## V5Pd7 (C2/m)
HSE06 hybrid DFT results
calculated bandgap energy: 0.00 eV

## Hf2ZrNbN4 (P-6m2), Ti_Zr, 1 in 4
r2SCAN meta-GGA results
density of states N(E) averaged over approximately EF ± 0.4 eV: 0.344 states/eV per atom